Calculated properties

When polar orthorhombic (Pca21) ZrO2 with Ga on 3.12% of the cation sites and Ta on 3.12% of the cation sites (no applied stress, random alloy modelled by one Zr30GaTaO64 SQS, single-domain, axis convention: 1 the longest axis, 3 parallel to P on the fluorite-referenced branch) is calculated with r²SCAN (remark: not checked against measurements), the d33 is -1.9 pm/V, the d31 is -5.9 pm/V, the d32 is -3.0 pm/V, the d15 is -5.0 pm/V, the d24 is 9.8 pm/V and the d33,f (clamped film, along c) is -4.31 pm/V.

We ran r2SCAN+rVV10 on wurtzite AlN co-doped with Zn (12.5% of cation sites) and Zr (12.5% of cation sites) (zero stress, one Al36Zn6Zr6N48 special quasirandom structure (SQS), single-domain) (remark: this method missed its lab check) and found that its d33 is 11.8 pm/V, its d31 is -4.5 pm/V, its d15 is -3.0 pm/V and its d33,f (clamped film, along c) is 7.87 pm/V.

We ran HSE on ZrO2 (polar orthorhombic, Pca2_1) with Sc on 6.25% of cation sites and O-site vacancies of which 1.56% of O sites are compensating and 1.56% uncompensated (no applied stress, random alloy modelled by one Zr30Sc2O62 SQS, single-domain, axis convention: 1 the longest axis, 3 parallel to P on the fluorite-referenced branch) (remark: not checked against measurements) and found that its d33 is -1.8 pm/V, its d31 is -3.0 pm/V, its d32 is -2.1 pm/V, its d15 is -3.0 pm/V, its d24 is 8.3 pm/V and its d33,f (clamped film, along c) is -3.31 pm/V.

When wurtzite GaN co-doped with Mg (16.7% of cation sites) and Ta (8.33% of cation sites) (zero stress, one Ga36Mg8Ta4N48 special quasirandom structure (SQS), single-domain) is calculated with HSE (remark: the same calculation in r2SCAN+rVV10 missed its lab check), the d33 is 4.5 pm/V, the d31 is -1.9 pm/V, the d15 is -2.9 pm/V and the d33,f (clamped film, along c) is 3.26 pm/V.

We ran GGA-PBEsol on wurtzite Al0.67Sc0.33N with Mg on 8.33% of the cation sites and Ti on 8.33% of the cation sites (stress-free, one quasi-random Al24Sc16Ti4Mg4N48 cell, single domain) (remark: the same calculation in r2SCAN+rVV10 missed its lab check; uncertain, as one strain is very soft; functionals disagree widely) and found that its d33 is 416.5 pm/V.

When wurtzite GaN with Zn on 16.7% of the cation sites and Zr on 16.7% of the cation sites (stress-free, one quasi-random Ga32Zn8Zr8N48 cell, single domain) is calculated with r²SCAN (remark: the same calculation in r2SCAN+rVV10 missed its lab check), the d33 is 9.2 pm/V, the d31 is -3.6 pm/V, the d15 is -3.4 pm/V and the d33,f (clamped film, along c) is 6.23 pm/V.

When polar orthorhombic (Pca2_1) Hf0.5Zr0.5O2, Y on 6.25% of cation sites, Gd on 6.25% of cation sites, compensating O vacancies on 3.12% of O sites (no applied stress, random alloy modelled by one Hf14Zr14Y2Gd2O62 SQS, single-domain, axis convention: 1 the longest axis, 3 parallel to P on the fluorite-referenced branch) is calculated with GGA-PBEsol (remark: not checked against measurements), the d33 is -1.2 pm/V, the d31 is 3.2 pm/V, the d32 is -3.7 pm/V, the d15 is 4.6 pm/V, the d24 is 11.1 pm/V and the d33,f (clamped film, along c) is -1.59 pm/V.

We ran r²SCAN on Pca2₁ Hf0.5Zr0.5O2 with 3.12% La on cation sites and 1.56% F on anion sites (no applied stress, random alloy modelled by one Zr16Hf15LaO63F SQS, single-domain, axis convention: 1 the longest axis, 3 parallel to P on the fluorite-referenced branch) (remark: not checked against measurements) and found that its d33 is -2.0 pm/V, its d31 is -4.3 pm/V, its d32 is -2.1 pm/V, its d15 is -3.9 pm/V, its d24 is 7.8 pm/V and its d33,f (clamped film, along c) is -3.84 pm/V.

We ran r²SCAN on polar orthorhombic (Pca21) HfO2 with Sc on 6.25% of the cation sites and Nb on 6.25% of the cation sites (no applied stress, random alloy modelled by one Hf28Sc2Nb2O64 SQS, single-domain, axis convention: 1 the longest axis, 3 parallel to P on the fluorite-referenced branch) (remark: not checked against measurements) and found that its d33 is -1.4 pm/V, its d31 is -4.6 pm/V, its d32 is -1.8 pm/V, its d15 is -3.8 pm/V, its d24 is 7.0 pm/V and its d33,f (clamped film, along c) is -3.19 pm/V.

We ran r²SCAN on wurtzite Al0.83Sc0.17N alloyed with Gd at 8.33% of the cation sites (zero stress, one Al36Sc8Gd4N48 special quasirandom structure (SQS), single-domain) (remark: the same calculation in r2SCAN+rVV10 missed its lab check) and found that its d33 is 12.6 pm/V, its d31 is -4.9 pm/V, its d15 is -3.2 pm/V and its d33,f (clamped film, along c) is 7.89 pm/V.

When wurtzite AlN co-doped with Ga (8.33% of cation sites) and La (8.33% of cation sites) (zero stress, one Al40Ga4La4N48 special quasirandom structure (SQS), single-domain) is calculated with r²SCAN (remark: the same calculation in r2SCAN+rVV10 missed its lab check), the d33 is 5.9 pm/V, the d31 is -2.5 pm/V, the d15 is -5.0 pm/V and the d33,f (clamped film, along c) is 4.34 pm/V.

We ran r2SCAN+rVV10 on the polar Pca2₁ phase of ZrO2 with 6.25 cat.% Er and compensating vacancies on 1.56% of O sites (no applied stress, random alloy modelled by one Zr30Er2O63 SQS, single-domain, axis convention: 1 the longest axis, 3 parallel to P on the fluorite-referenced branch) (remark: not checked against measurements) and found that its d33 is -2.5 pm/V, its d31 is -1.3 pm/V, its d32 is -3.4 pm/V, its d15 is -2.2 pm/V, its d24 is 8.7 pm/V and its d33,f (clamped film, along c) is -4.06 pm/V.

When the polar Pca2₁ phase of Hf0.5Zr0.5O2 with 6.25 cat.% Pb and compensating vacancies on 3.12% of O sites (no applied stress, random alloy modelled by one Hf15Zr15Pb2O62 SQS, single-domain, axis convention: 1 the longest axis, 3 parallel to P on the fluorite-referenced branch) is calculated with HSE (remark: not checked against measurements), the d33 is -1.2 pm/V, the d31 is -4.4 pm/V, the d32 is -3.0 pm/V, the d15 is -4.2 pm/V, the d24 is 6.1 pm/V and the d33,f (clamped film, along c) is -3.28 pm/V.

We ran HSE on wurtzite AlN co-doped with Zn (12.5% of cation sites) and Sn (12.5% of cation sites) (zero stress, one Al36Zn6Sn6N48 special quasirandom structure (SQS), single-domain) (remark: the same calculation in r2SCAN+rVV10 missed its lab check) and found that its d33 is 5.7 pm/V, its d31 is -2.5 pm/V, its d15 is -3.6 pm/V and its d33,f (clamped film, along c) is 4.22 pm/V.

We ran r2SCAN+rVV10 on wurtzite GaN with Y on 25% of the cation sites (stress-free, one quasi-random Ga36Y12N48 cell, single domain) (remark: this method missed its lab check) and found that its d33 is 11.4 pm/V, its d31 is -5.1 pm/V, its d15 is -5.3 pm/V and its d33,f (clamped film, along c) is 6.67 pm/V.

When wurtzite AlN co-doped with Ca (25% of cation sites) and Ge (25% of cation sites) (zero stress, one Al24Ca12Ge12N48 special quasirandom structure (SQS), single-domain) is calculated with HSE (remark: the same calculation in r2SCAN+rVV10 missed its lab check), the d33 is 8.0 pm/V, the d31 is -3.5 pm/V, the d15 is -3.4 pm/V and the d33,f (clamped film, along c) is 5.21 pm/V.